[PBE0-D3(BJ)//ωB97X-D3(BJ)] gas-phase dissociation PO(OMe)2 → P(OMe)2 + O (remark: not checked against measurements): energy required to break the bond at T = 0 K = 5.33 eV
[rev-vdW-DF2//r2SCAN+rVV10] clean Ru(0001), reaction Hf(OtBu)4 → C16H35HfO4* + H* (by C-H scission; Hf(OtBu)4 = tetrakis(tert-butoxo)hafnium) at a full inhibitor layer of butanethiol (bound by BuSH → C4H9S* + ½ H2; 5.7 per nm²), surface cell area 1.57 nm² (remark: not checked against measurements; from a constrained structure, not a true saddle; the inhibitors move aside, over an unknown barrier): apparent barrier (transition state vs. separated reactants) = 4.54 eV, activation barrier from the adsorbed state = 5.19 eV, TS energy on the inhibited surface relative to that on the uninhibited surface, each at its best site = 6.08 eV
[rev-vdW-DF2] Mo((CH3)3CN)2(CH3)Cl adsorbed on Mo(110) (remark: a ligand is bound by another atom than usual): shortest Mo_ads–Mo_surf distance = 2.49 Å, d_min(C–Mo), adsorbate C to surface Mo = 2.33 Å, d_min(H–Mo), adsorbate H to surface Mo = 2.03 Å, d_min(N–Mo), adsorbate N to surface Mo = 2.06 Å, d_min(Cl–Mo), adsorbate Cl to surface Mo = 2.63 Å, longest intra-adsorbate Mo-C bond length = 2.67 Å
[r2SCAN] Rh (space group #225), at a constant hydrostatic tensile stress of 2 GPa: a = 3.809 Å; vs measured: Rh (fcc, Fm-3m) at ambient pressure: a = 3.804 Å
[ωB97M-V without VV10//ωB97X-D3(BJ)] gaseous EtC≡CEt, name: 3-hexyne: dipole moment μ = 0.13 D, static electronic polarizability (αxx + αyy + αzz)/3 = 11.4 Å^3
[rev-vdW-DF2] 5-layer stack of InSe in AbbA BccB CaaC AbbA BccB stacking, stacking listed bottom to top, anions in uppercase (remark: not checked against measurements): interlayer gap d between layers 1 and 2 from the bottom, measured between facing atomic planes = 3.010 Å, interlayer gap d between layers 2 and 3 from the bottom, measured between facing atomic planes = 3.007 Å, interlayer gap d between layers 3 and 4 from the bottom, measured between facing atomic planes = 3.007 Å, interlayer gap d between layers 4 and 5 from the bottom, measured between facing atomic planes = 3.011 Å
[HISS] N_O in amorphous In-Ga-Zn-O (In:Ga:Zn = 2:2:1), original O-site coordination: 1 Ga + 2 In at 1.89, 2.08 and 2.09 Å, respectively (remark: a learned potential made the glass; not checked against measurements, and a related check on crystals missed; one site in one model): transition level (1-/1+) below Ec = 0.92 eV, transition level (1-/1+) above Ev = 2.59 eV
[rev-vdW-DF2//r2SCAN+rVV10] SiOCH, modeled as methylated amorphous SiO2 with 2.8 Si-CH3 and 1.4 OH per nm², reaction O-H* + Ru(C6H6)(chd) → O-Ru(C6H6)(chd·H)* (Ru(C6H6)(chd) = (benzene)(1,3-cyclohexadiene)ruthenium) at a full inhibitor layer of acetic acid (bound by AcOH + OH* → C2H3O2* + H2O; 0.7 per nm²), surface cell area 1.45 nm² (remark: not checked against measurements; one patch of a glass that a learned potential made; the slab may have a lower form): ΔE, separated reactants → adsorbed products = 0.73 eV
[ωB97M-V/SMD//B3LYP-D4 with no outer waters] CdF(H2O)5⁺ (aq), geometry: octahedral, multiplicity: 1: partial charge on Cd from IAO population analysis = 1.60 e, IAO partial charge on coordinated F = -0.89 e, ⟨q_IAO⟩ of the H₂O ligands = 0.06 e, highest IAO charge on any H atom = 0.430 e
[ωB97M-V without VV10//ωB97X-D3(BJ)] gaseous TaCl3Br, name: bromotrichlorotantalum (remark: not checked against measurements): static electronic polarizability (αxx + αyy + αzz)/3 = 15.9 Å^3
[DD-RSH-CAM] Al7BN8 (space group #8), hafnium substituting for aluminum (Hf_Al), ordered-alloy cell, site 4b, N coordination number 4, mean interatomic distance to these N atoms 1.90 Å (remark: a lower state may be missing; this method missed its lab check): highest stable charge state = 1 e
[CCSD(T)//ωB97X-D3(BJ)] gas-phase reaction e + AuI → Au⁺ + I + 2e (remark: not checked against measurements; includes a large, rough spin-orbit shift): 0 K thermochemical limit for the reaction = 11.47 eV
[r2SCAN+rVV10//rev-vdW-DF2] cleavage of chlorine from surface-bound Ta(CH3)3Cl, with Ta(CH3)3 and Cl both staying adsorbed, on TaSi2(10-12) terminated by silicon (remark: this method puts whole depositions too far uphill; the surface itself rearranges): ΔE_rxn (species adsorbed separately) = -0.84 eV
[LC-ωPBE-D3(BJ)/SMD//B3LYP-D4] the aqueous cleavage of the Si-H bond of Si(GeH3)(SiH3)2-H (a cluster model of SiGe) by water, 3 further explicit waters, in pure water, associative path (remark: this method missed its lab check): Gibbs energy of activation at 25 °C taken as the largest increase from the reactants or any preceding minimum = 143.3 kJ/mol, log10 of the per-bond transition state theory rate in s⁻¹ at 25 °C in pure H2O = -12.3
[harmonic transition-state theory on optB88-vdW//rev-vdW-DF2] W(C2H5)F3* → W(C2H5)F2* + F* on W(110) (remark: the same calculation in rev-vdW-DF2 missed its lab check on barriers): log10 kf(200 °C) in s⁻¹ = 5.6, log10 kf(300 °C) in s⁻¹ = 6.9, log10 kf(400 °C) in s⁻¹ = 7.9, log10 kb (s⁻¹ per site, unit coverages) at 300 °C = 5.1
[ωB97X-D3(BJ)] gaseous CFClBr⁻, singlet, anion of: bromochlorofluoromethyl radical: Hirshfeld partial charge on carbon = -0.17 e, Hirshfeld partial charge on fluorine = -0.15 e, Hirshfeld partial charge on chlorine = -0.29 e, Hirshfeld partial charge on bromine = -0.39 e
[TASK] Ga dangling bond (backed by three N) with Si in place of the Ga near the interface of SiO2 on the polar faces of Al0.25Ga0.75N, 0.6 Å from interface 1 on the Al0.25Ga0.75N side, metal-face Al0.25Ga0.75N(0001) in contact with SiO2 (remark: one site in one model; its depth differs with its charge; the same calculation in HSE06 missed its lab check): Fermi level position above the Al0.25Ga0.75N VBM where the stable charge state changes between +2 and +1 = 1.81 eV
[HSE06] diamond-cubic Ge (space group #227), nitrogen–vacancy pair (V_Ge–N_Ge), net magnetization 1 μB (q = 0), 0 μB (q = -1) (remark: the spin is unsure; depends on the cell's size; such energies were too low in their lab check): vertical luminescence energy for conduction-band electron capture, initial defect charge 0 = 0.47 eV, vertical photoionization energy for electron emission from charge state -1 = 0.74 eV, vertical luminescence energy for valence-band hole capture, initial defect charge -1 = 0.06 eV, E_opt (vertical), hole photoionization to the valence band from charge 0 = 0.32 eV
[RPBE//rev-vdW-DF2] CH2C(O)CHNCH2O* → CH2C(O)CHNCHO* + H* on Cu(111): activation barrier relative to the adsorbed reactant = 1.21 eV
[RPBE ΔSCF on r2SCAN+rVV10 geometries] clean RuAl(110), surface Ru atom (bonded to 6 Al and 4 Ru, and to Cl of the adsorbate; 0.2 Å above the adsorbate-free surface's top heavy atom; one of 4 alike) beside intact adsorbed HfCl4, at a coverage of 1.00/nm² (remark: its lab check passed, but had no case like this; its calibration, in a metal, may not carry over; at best metastable, as a reacted form is lower): Ru 3d5/2 core-level binding energy (CLBE, Fermi-level reference, aligned to one measured peak) = 278.88 eV
[PBEsol] NbRh (space group #51) (remark: not checked against measurements; the lattice has imaginary phonons at 295 K in one or more functionals): spin-summed Fermi surface area = 39.0 Å⁻², vF (Fermi-surface average) = 4.87 ×10⁵ m/s, Fermi-level DOS per atom = 0.856 states/(eV atom)
[r2SCAN-D4/SMD//B3LYP-D4] Si–N bond cleavage by aqueous HF2⁻ in the silicon nitride cluster model Si(NH2)3-NH2, 3 additional explicit water molecules, 1 M etchant, associative pathway, not the lowest path found (remark: this method missed its lab check; ωB97M-V's Si-N barriers are far below those from measured etch rates): Gibbs energy of activation at 25 °C taken as the largest increase from the reactants or any preceding minimum = 32.2 kJ/mol
[LAK on r2SCAN geometries] amorphous InGaZnO4 quenched at 3 K/ps, Zn atom (bonded to 5 O at 1.99 to 2.19 Å), quenched, defect-free, sample ID 8 (remark: such values missed their lab check; a learned potential made the glass): nuclear quadrupole coupling constant C_Q of ⁶⁷Zn = -16.8 MHz
[RPBE//rev-vdW-DF2] SiClF adsorbed on Ni-terminated δ-Ni2Si(100) (axes b < a < c) (remark: the same calculation in rev-vdW-DF2 missed its lab check): formation energy referenced to gas-phase HF, SiH4, HCl and H2 = -2.35 eV